First-principles data

LDA run on ordered Ba0.5Sr0.5Sb2O6 [P2/m, #10], neutral vacant oxygen site (site 3 of 4), periodic cell with 36 atoms finished: calculated widest gap near the Fermi level = 1.429 eV, calculated gap between filled and empty levels = 1.429 eV
GGA-PBEsol run on BN, silicon incorporated on the boron sublattice in a sheet, +1.6% in-plane biaxial strain, 1 in 16 substituted finished: calculated widest gap near the Fermi level = 1.588 eV, calculated gap between filled and empty levels = 1.518 eV
HSE run on ordered AlP0.75As0.25 [Cm, #8], neutral vacant arsenic site, periodic cell with 32 atoms finished: calculated widest gap near the Fermi level = 1.144 eV, calculated gap between filled and empty levels = 0.802 eV, net spin moment of the cell = 1 μB, largest spin moment on one atom = 0.057 μB
GGA-PBEsol run on ordered Cd0.5Zn0.5S0.2Te0.8 [P1, #1], neutral vacant cadmium site (site 4 of 5), periodic cell with 40 atoms finished: calculated widest gap near the Fermi level = 0.321 eV, calculated gap between filled and empty levels = 0.000 eV
PBE+D3(BJ) run on In5Ga2P7 [Cm, #8] finished: calculated widest gap near the Fermi level = 0.966 eV, calculated gap between filled and empty levels = 0.966 eV
GGA-PBEsol run on SnO2 [Cmmm], neutral O vacancy (site 1 of 2), under -2.4% of biaxial strain in the (110) plane, 24-atom cell finished: calculated widest gap near the Fermi level = 1.268 eV, calculated gap between filled and empty levels = 1.268 eV; vs lab value: undoped SnO2 (rutile, P42/mnm): band gap 3.7 eV
HSE06+D3(BJ) run on Cs2SbCl6 [I4_1/amd, #141] (remark: doubtful: the run may have ended in a false, metastable or unconverged electronic or spin state) finished: calculated widest gap near the Fermi level = 2.804 eV, calculated gap between filled and empty levels = 0.661 eV
optB86b-vdW run on ordered W0.5Mo0.5S1.25Se0.75 [P3m1, #156], neutral molybdenum on the tungsten site (next to 3 S and 3 Se), periodic cell with 48 atoms finished: calculated widest gap near the Fermi level = 0.341 eV, calculated gap between filled and empty levels = 0.341 eV